| crystal | space group | theory | permittivity at 633 nm (ε1) | permittivity at 633 nm (ε2) |
|---|---|---|---|---|
| CaCdO8Tl4 | R3m, #160 | DFT (r2SCAN) | 5.7 | 3.0 |
| Ag4ZnGa7 | P-3m1 | DFT (r2SCAN) | -28 | 23 |
| AlBi2Hf6 | P-62m, #189 | DFT (r2SCAN) | 7.1 | 26 |
| Mo3PtV4 | P4/mmm, #123 | DFT (r2SCAN) | -7.1 | 31 |
| Ag2Ca7Pt2 | Imm2, #44 | DFT (r2SCAN) | -11 | 8.1 |
| La3Rh7Pt2 | R-3m | DFT (r2SCAN) | -8.6 | 27 |
| C2CuSY4 | P-6m2, #187 | DFT (r2SCAN) | 13 | 13 |
| A-site-ordered perovskite Cu3Mn4O12Y | - | r2SCAN+U | 6.5 | 4.1 |